Mg3NiIn3Ge2 in P-62m, (10-10) surface, 6.3 Å film by MACE-MPA-0 (machine-learned potential) → surface energy 0.6 J/m²
LaZnPO in P4/nmm, (101) surface, 7.3 Å film by r²SCAN+D3(BJ) (remark: doubtful: it includes the strain energy of another functional's geometry) → surface energy 1.1 J/m²